Computed values

r2SCAN+rVV10 run on BiIn2Te4 (bismuth indium telluride) (space group I4/m) finished: bulk modulus = 20 GPa
DFT-r2SCAN run on Al3BS6 (space group P63) finished: bulk modulus = 33 GPa
DFT-HSE06 run on Zn4BeS5 (zinc beryllium sulfide) (space group I-4m2) finished: low-frequency dielectric constant = 8
G0W0 from r2SCAN run on Ag-Au compound Ag2Au (space group Immm) finished: inelastic lifetime τ of 2 eV electrons in the G0W0 approximation = 15.3 fs, electron λ_inel (2 eV, G₀W₀) = 22.3 nm, electron λ_inel (5 eV, G₀W₀) = 4.5 nm, hot-hole lifetime at 2 eV (G0W0) = 22.1 fs, inelastic mean free path (IMFP) of 2 eV holes from G₀W₀ = 16.4 nm